Computed values

## Pd$_{6}$Au$_{5}$In in Immm, No. 71, (0 0 1) slab, 18.7 Å thick film
r2SCAN+SOC results
remark: doubtful: it includes the strain energy of another functional's geometry
E$_{surf}$: 1.4 J m-2

## VIr$_{5}$ in Cmmm, No. 65, (0 1 0) slab, 11.4 Å thick film
r²SCAN results
average DOS within approximately ±0.2 eV of the Fermi level: 0.851 states/eV per atom